Simulation summary

gas-phase dissociative ionization e⁻ + RuCp(allyl)(CO) → RuCp(CO) + allyl⁺ + 2 e⁻ by ωB97M-V//ωB97X-D3(BJ) (remark: not checked against measurements) → thermochemical reaction threshold ΔE(0 K) 11.58 eV
Hf(SH)$_{3}$⁺ + SH + 2e⁻ channel in electron ionization of gas-phase Hf(SH)$_{4}$ by CCSD(T)//ωB97X-D3(BJ) (remark: not checked against measurements) → thermochemical reaction threshold ΔE(0 K) 11.09 eV
gas-phase DEA channel GaH(OH)$_{2}$ + e⁻ → GaH(OH)⁻ + OH by ωB97M-V//ωB97X-D3(BJ) (remark: not checked against measurements) → thermochemical reaction threshold ΔE(0 K) 2.99 eV
gas-phase dissociative ionization e⁻ + Si(NHSiMe3) → Si⁺ + NHSiMe3 + 2 e⁻ by CCSD(T)//ωB97X-D3(BJ) (remark: not checked against measurements) → thermochemical reaction threshold ΔE(0 K) 12.71 eV
dissociative (e,2e) reaction of gas-phase SiClBr$_{3}$ leading to neutral SiClBr$_{2}$ and the Br⁺ ion by r2SCAN-D4//ωB97X-D3(BJ) (remark: not checked against measurements) → thermochemical reaction threshold ΔE(0 K) 15.52 eV
dissociation of an isolated AlCl2(AsH3) molecule into AlCl(AsH3) and Cl⁻ upon capture of a free electron by ωB97M-V//ωB97X-D3(BJ) (remark: not checked against measurements) → thermochemical reaction threshold ΔE(0 K) -0.46 eV
dissociative electron attachment to gas-phase Rh(PF$_{3}$) giving PF$_{3}$⁻ and Rh by PBE0-D3(BJ)//ωB97X-D3(BJ) (remark: not checked against measurements; a ground state's spin is unsure; an atom's spin-orbit lowering may be too small) → thermochemical reaction threshold ΔE(0 K) 2.37 eV
gas-phase dissociative electron attachment e⁻ + AlBr3(py) → AlBr2(py)⁻ (as loosely held pieces) + Br, py: pyridine by ωB97M-V//ωB97X-D3(BJ) (remark: not checked against measurements; a ground state's spin is unsure) → thermochemical reaction threshold ΔE(0 K) 2.92 eV
gas-phase dissociative electron attachment e⁻ + GeMe2I2 → GeMeI2⁻ + CH3 by r2SCAN-D4//ωB97X-D3(BJ) (remark: not checked against measurements) → thermochemical reaction threshold ΔE(0 K) -0.06 eV
the gas-phase dissociative ionization e⁻ + Pd(allyl)H → Pd(allyl) + H⁺ + 2 e⁻ by B2GP-PLYP-D3(BJ)//ωB97X-D3(BJ) (remark: not checked against measurements) → thermochemical reaction threshold ΔE(0 K) 16.32 eV
gas-phase dissociative electron attachment e⁻ + AlCl2(OSiMe3) → AlCl2⁻ + OSiMe3 by B2GP-PLYP-D3(BJ)//ωB97X-D3(BJ) (remark: not checked against measurements) → thermochemical reaction threshold ΔE(0 K) 3.54 eV
gas-phase ion-pair dissociation e⁻ + SiBrI$_{3}$ → SiBrI$_{2}$⁺ + I⁻ + e⁻ by CCSD(T)//ωB97X-D3(BJ) (remark: not checked against measurements) → thermochemical reaction threshold ΔE(0 K) 7.17 eV
the gas-phase dissociative electron attachment e⁻ + tBuNH2 → tBu⁻ + NH2, parent molecule: tert-butylamine by PBE0-D3(BJ)//ωB97X-D3(BJ) (remark: not checked against measurements) → thermochemical reaction threshold ΔE(0 K) 3.64 eV
gas-phase dissociative electron attachment e⁻ + AsH(OMe) → AsH⁻ + OCH3 by r2SCAN-D4//ωB97X-D3(BJ) (remark: not checked against measurements) → thermochemical reaction threshold ΔE(0 K) 1.60 eV
gas-phase dissociative electron attachment e⁻ + MoCpMe(CO)3 → MoCp(CO)3 + CH3⁻ by B2GP-PLYP-D3(BJ)//ωB97X-D3(BJ) (remark: not checked against measurements) → thermochemical reaction threshold ΔE(0 K) 2.01 eV
gas-phase dissociative ionization e⁻ + thd → (CH3)3CCCHC(O)C(CH3)3 + O⁺ + 2 e⁻, parent molecule: the neutral radical of the 2,2,6,6-tetramethyl-3,5-heptanedionato ligand by PBE0-D3(BJ)//ωB97X-D3(BJ) (remark: not checked against measurements) → thermochemical reaction threshold ΔE(0 K) 19.14 eV
dissociative (e,2e) reaction of gas-phase HfO leading to O⁺ and atomic Hf by PBE0-D3(BJ)//ωB97X-D3(BJ) (remark: not checked against measurements; includes a large, rough spin-orbit shift; an atom's spin-orbit lowering may be too small) → thermochemical reaction threshold ΔE(0 K) 21.99 eV
electron-induced cleavage of a free Mo(CO)4(PF3) molecule into neutral Mo(CO)4, the PF3⁺ fragment ion and 2 outgoing electrons by B2GP-PLYP-D3(BJ)//ωB97X-D3(BJ) (remark: not checked against measurements) → thermochemical reaction threshold ΔE(0 K) 12.90 eV
gas-phase electron-impact dissociative ionization e + TiCl$_{3}$I → TiCl$_{2}$I⁺ + Cl + 2e by PBE0-D3(BJ)//ωB97X-D3(BJ) (remark: not checked against measurements) → thermochemical reaction threshold ΔE(0 K) 12.52 eV
gas-phase ion-pair formation e⁻ + RhCp(CO)(PH3) → RhCp(CO)⁻ + PH3⁺ + e⁻ by PBE0-D3(BJ)//ωB97X-D3(BJ) (remark: not checked against measurements) → thermochemical reaction threshold ΔE(0 K) 10.29 eV
dipolar dissociation (DD) of an isolated InCl$_{2}$(NC$_{4}$H$_{8}$) molecule by electron impact to give InCl$_{2}$⁻ and isomerized NC$_{4}$H$_{8}$⁺, ligand: pyrrolidino by PBE0-D3(BJ)//ωB97X-D3(BJ) (remark: not checked against measurements) → thermochemical reaction threshold ΔE(0 K) 4.23 eV
reaction XeF$_{3}$(g) + e⁻ → XeF$_{2}$⁻(g) + F(g) by ωB97M-V//ωB97X-D3(BJ) (remark: not checked against measurements) → thermochemical reaction threshold ΔE(0 K) -2.46 eV
gas-phase dissociative electron attachment e⁻ + C3F8 → i-C3F7⁻ + F, parent molecule: octafluoropropane by PBE0-D3(BJ)//ωB97X-D3(BJ) (remark: not checked against measurements) → thermochemical reaction threshold ΔE(0 K) 2.46 eV
TiH$_{2}$Cl⁺ (rearranged) + H + 2e⁻ channel in the electron ionization of gas-phase TiH$_{3}$Cl by B2GP-PLYP-D3(BJ)//ωB97X-D3(BJ) (remark: not checked against measurements) → thermochemical reaction threshold ΔE(0 K) 9.62 eV
gas-phase dissociative electron attachment e⁻ + In(O)Me → InO⁻ + CH3 by r2SCAN-D4//ωB97X-D3(BJ) (remark: not checked against measurements) → thermochemical reaction threshold ΔE(0 K) -0.09 eV
the gas-phase dissociative ionization e⁻ + SiF3(SMe) → SiF2(SMe)⁺ + F + 2 e⁻ by B2GP-PLYP-D3(BJ)//ωB97X-D3(BJ) (remark: not checked against measurements) → thermochemical reaction threshold ΔE(0 K) 14.29 eV
gas-phase dissociative ionization e⁻ + MoCp(allyl)(CO) → Mo(allyl)(CO) + Cp⁺ + 2 e⁻ by PBE0-D3(BJ)//ωB97X-D3(BJ) (remark: not checked against measurements; a ground state's spin is unsure) → thermochemical reaction threshold ΔE(0 K) 12.67 eV
gas-phase dissociative ionization e⁻ + La(OMe) → La + OCH3⁺ (rearranged) + 2 e⁻ by PBE0-D3(BJ)//ωB97X-D3(BJ) (remark: not checked against measurements; an atom's spin-orbit lowering may be too small) → thermochemical reaction threshold ΔE(0 K) 12.09 eV
gas-phase electron-impact dissociative ionization e + ClF$_{2}$ → ClF⁺ + F + 2e by B2GP-PLYP-D3(BJ)//ωB97X-D3(BJ) (remark: not checked against measurements) → thermochemical reaction threshold ΔE(0 K) 13.20 eV
gas-phase dissociative ionization e⁻ + MoMeCl2 → MoMeCl⁺ + Cl + 2 e⁻ by PBE0-D3(BJ)//ωB97X-D3(BJ) (remark: not checked against measurements) → thermochemical reaction threshold ΔE(0 K) 12.08 eV
gas-phase dissociative ionization e⁻ + MoCl2(OEt) → MoCl2⁺ + OEt + 2 e⁻ by PBE0-D3(BJ)//ωB97X-D3(BJ) (remark: not checked against measurements; a structure keeps a stray imaginary mode) → thermochemical reaction threshold ΔE(0 K) 12.37 eV
gas-phase dissociative electron attachment e⁻ + VCl3(SMe) → VCl3 + SMe⁻ by PBE0-D3(BJ)//ωB97X-D3(BJ) (remark: not checked against measurements) → thermochemical reaction threshold ΔE(0 K) 0.54 eV